1. atomic H adsorbed on bare θ-TaN(0001), ending in Ta, coverage 1.12 per nm²: rev-vdW-DF2 (remark: the surface is metastable, as it has a lower form) shortest bond from adsorbate H to surface Ta 2.00 Å